- Ta8WRe3Au12 intermetallic [Pm]: r²SCAN mass per unit volume 18.32 g/cm³, E_compound − E_competing phases 42 meV per atom, cohesive energy per atom 5.79 eV per atom, N(EF) 0.38 per eV per atom